compound & case & method & remark & layer 6 character of the valence-band maximum (bottom layer = 1) [%] & conduction band edge E$_c$ at 0.53 of the Γ–K distance from the zone center, relative to the vacuum level on the upper side [eV] & fraction of the CBM state localized on layer 1 from the bottom [%] & fraction of the CBM state localized on layer 2 from the bottom [%] & fraction of the CBM state localized on layer 3 from the bottom [%] & fraction of the CBM state localized on layer 4 from the bottom [%] \\
\hline
a 6-layer stack of WS2 in AbA BcB CaC BcB CaC BcB stacking & sites lettered from the bottom, anions in capitals & rev-vdW-DF2 with spin-orbit coupling & not checked against measurements & 4 & -4.384 & 17 & 24 & 20 & 24 \\